* SrScGa$_{8}$ (C2/m, No. 12): optB86b-vdW (remark: doubtful) DOS within ~0.2 eV of E$_{F}$ 0.405 states/eV per atom
* Cu2GePBi (P4mm): WC DOS within ~0.2 eV of E$_{F}$ 0.338 states/eV per atom
* InAl2 (I4/mmm), at 12 GPa: DFT-LDA DOS within ~0.2 eV of E$_{F}$ 0.384 states/eV per atom
* TiPtNi$_{2}$Si$_{4}$ (Pm, No. 6): SCAN DOS within ~0.2 eV of E$_{F}$ 0.417 states/eV per atom
* LaReZn$_{2}$ (P4/mmm, No. 123): DFT (PBE) (remark: doubtful) DOS within ~0.2 eV of E$_{F}$ 0.545 states/eV per atom
* ZrSi3C2Ge2 (R3m): DFT (PBEsol) (remark: doubtful) DOS within ~0.2 eV of E$_{F}$ 0.388 states/eV per atom
* RuNiCu$_{2}$ (P4/mmm, No. 123): DFT-LDA DOS within ~0.2 eV of E$_{F}$ 1.440 states/eV per atom, average Fermi velocity 2.069 10⁵ m/s, spin polarisation near the Fermi level -41.37 %, maximum site-projected spin moment 0.674 μ_B
* TiMo$_{2}$Si$_{2}$C$_{5}$ (R3m, No. 160), under uniaxial strain of +3% in the [1$\bar{1}$00] direction: r2SCAN meta-GGA DOS within ~0.2 eV of E$_{F}$ 0.395 states/eV per atom
* YHg (Pm-3m): WC (remark: doubtful: the average over energy may be far from the value at the Fermi level itself, and can even change the other way) DOS within ~0.2 eV of E$_{F}$ 1.134 states/eV per atom
* TaWTe$_{4}$, two-dimensional structure: DFT (PBEsol) DOS within ~0.2 eV of E$_{F}$ 0.668 states/eV per atom
* MgIn2SbP (P63mc): PBE+D3 DOS within ~0.2 eV of E$_{F}$ 0.217 states/eV per atom
* Zr2Rh4AlSb (R-3m), -1% biaxial strain in the (0001) plane: DFT (PBEsol) DOS within ~0.2 eV of E$_{F}$ 0.384 states/eV per atom, elastic strain energy 2.750 meV atom⁻¹, mean in-plane stress (negative in compression) -2.780 GPa
* Ni$_{2}$AsBi (P$\bar{6}$m2, No. 187), ε$_{biax}$ = -0.75% in the (0001) plane: DFT (PBEsol) DOS within ~0.2 eV of E$_{F}$ 0.585 states/eV per atom, average Fermi velocity 5.713 10⁵ m/s, elastic strain energy 0.626 meV atom⁻¹, mean in-plane stress (negative in compression) -0.845 GPa
* KSnS2 (R-3m), +1% uniaxial strain along [0001]: DFT (PBEsol) DOS within ~0.2 eV of E$_{F}$ 0.735 states/eV per atom, average Fermi velocity 2.546 10⁵ m/s, elastic strain energy 0.382 meV atom⁻¹, axial stress under uniaxial loading (tensile positive) 0.525 GPa
* TiTa$_{2}$NbC$_{4}$ (P2/m, No. 10), ε$_{biax}$ = +1.5% in the (001) plane: r2SCAN meta-GGA DOS within ~0.2 eV of E$_{F}$ 0.337 states/eV per atom, elastic strain energy 9.348 meV atom⁻¹, mean in-plane stress (negative in compression) 9.031 GPa
* AgCu$_{2}$Sn (P$\bar{6}$m2, No. 187): WC DOS within ~0.2 eV of E$_{F}$ 0.416 states/eV per atom, average Fermi velocity 9.337 10⁵ m/s
* KNaPbN$_{2}$ (P$\bar{4}$m2, No. 115): DFT (PBEsol) (remark: doubtful) DOS within ~0.2 eV of E$_{F}$ 0.140 states/eV per atom
* ordered PtGe$_{0.5}$Si$_{0.5}$ (Pmc2$_{1}$, No. 26), ε$_{biax}$ = +1% in the (001) plane: PW91 DOS within ~0.2 eV of E$_{F}$ 0.241 states/eV per atom
* PtNiCu$_{2}$Al$_{4}$ (Pmmm, No. 47), ε$_{biax}$ = +2% in the (001) plane: DFT (PBEsol) DOS within ~0.2 eV of E$_{F}$ 0.243 states/eV per atom, elastic strain energy 3.819 meV atom⁻¹, mean in-plane stress (negative in compression) 2.508 GPa
* AlB2-type tungsten diboride: r2SCAN meta-GGA DOS within ~0.2 eV of E$_{F}$ 0.441 states/eV per atom, average Fermi velocity 7.599 10⁵ m/s, Hill-averaged shear modulus G$_{H}$ 158.1 GPa, Hill Young's modulus E$_{H}$ 410.1 GPa, C11 640.8 GPa, C12 147.9 GPa
* SrPbNb$_{2}$O$_{6}$ (P4/mmm, No. 123), ε$_{biax}$ = +3% in the (001) plane: LAK DOS within ~0.2 eV of E$_{F}$ 0.330 states/eV per atom
* LiNbSe$_{3}$ (R$\bar{3}$c, No. 167), P = 1 GPa: DFT (PBEsol) DOS within ~0.2 eV of E$_{F}$ 0.159 states/eV per atom
* In$_{2}$NAs (R3m, No. 160): LAK DOS within ~0.2 eV of E$_{F}$ 0.091 states/eV per atom
* SrSc$_{2}$NbO$_{6}$ (P4/mmm, No. 123), P = 3 GPa: PW91 DOS within ~0.2 eV of E$_{F}$ 0.295 states/eV per atom